Simulation summary

10 nm As-doped Si (4×10²⁰ cm⁻³) on B-doped Si (1×10¹⁸ cm⁻³) after annealing at 1250 °C for 0.002 s with 4 times the interstitial concentration by our DFT code (PBEsol) => R_sheet 524 Ω/sq, activated dopant concentration at the surface 26.3 10¹⁹ cm⁻³
Si (top layer: 40 nm, P 4.6×10²⁰ cm⁻³, substrate: In 1×10¹⁸ cm⁻³, anneal: 0.0011 s at 1125 °C) by VASP (r2SCAN) with the Fermi model => R_sheet 147 Ω/sq, activated dopant concentration at the surface 23.0 10¹⁹ cm⁻³